DFT (PBEsol) predicts that polar o-Hf0.5Zr0.5O2 with 6.25% of the cations replaced by Ge ((111) thin film, in-plane biaxial strain -1%, one Hf15Zr15Ge2O64 quasirandom supercell, homogeneous ferroelectric switching along the polar/spacer layer-exchange path) (remark: not checked against measurements) has a switching barrier E_b of 30.3 meV per formula unit, an energy of the polarization-reversed state with respect to the starting state, for a fixed dopant arrangement of -0.3 meV per formula unit and a c-axis spontaneous polarization, half the polarization change on switching of 47.9 μC/cm².

DFT-LDA predicts that ZrO2:(La,Ta) in the polar Pca2₁ phase, on 6.25% and 6.25% of cation sites respectively (no applied stress, one quasirandom Zr28La2Ta2O64 supercell, single-domain homogeneous reversal, Pbcm-mediated, O crossing from one side of the cation planes to the other) (remark: not checked against measurements) has a switching barrier E_b of 121.0 meV per formula unit, an energy of the polarization-reversed state with respect to the starting state, for a fixed dopant arrangement of -0.2 meV per formula unit and a c-axis spontaneous polarization, half the polarization change on switching of 67.1 μC/cm².

DFT (PBEsol) predicts that wurtzite GaN with O on 6.25% of the anion sites and compensating vacancies on 2.08% of the cation sites (stress-free, Ga47N45O3 cell, uniform polarization reversal through the layered hexagonal structure) (remark: not checked against measurements) has a switching barrier E_b of 429.2 meV per formula unit and an energy of the polarization-reversed state with respect to the starting state, for a fixed dopant arrangement of -0.1 meV per formula unit.

HSE06 on r²SCAN+rVV10 geometries predicts that yttrium- and gadolinium-doped Pca2_1 Hf0.5Zr0.5O2 with the two dopants on 6.25% and 6.25% of the cation sites respectively and 3.12% of the O sites vacant for charge compensation (fully relaxed, one Hf14Zr14Y2Gd2O62 SQS, lowest unconstrained polarization switching pathway found for 32 f.u.) (remark: not checked against measurements) has a switching barrier E_b of 71.4 meV per formula unit.

DFT (PBEsol) gives wurtzite-structure AlN with 8.33% of its cation sites occupied by La ((0001) epitaxial film, -3% biaxial strain, alloy modeled by one Al44La4N48 SQS, polarization reversal of 48 formula units along the lowest path found without constraints) (remark: not checked against measurements) a switching barrier E_b of 61.2 meV per formula unit.

HSE06 on r²SCAN+rVV10 geometries gives ferroelectric Pca21-phase HfO2 with uncompensated V_O (1.56% of O sites) ((111) film at 0% biaxial strain, Hf32O63 cell, uniform polarization reversal with oxygen crossing the cation planes, through Pbcm) (remark: not checked against measurements) a switching barrier E_b of 192.9 meV per formula unit.

DFT-LDA predicts that AlN (wurtzite), Mg content 8.33% and Zr content 8.33% of cation sites (fully relaxed, one Al40Mg4Zr4N48 SQS, lowest unconstrained polarization switching pathway found for 48 f.u.) (remark: not checked against measurements) has a switching barrier E_b of 81.8 meV per formula unit.

HSE06 on r²SCAN+rVV10 geometries predicts that wurtzite AlN with In on 25% of the cation sites, with the dopants confined to every second basal plane (stress-free, Al36In12N48 cell, lowest unconstrained path found for polarization reversal in 48 formula units) (remark: not checked against measurements) has a switching barrier E_b of 99.7 meV per formula unit.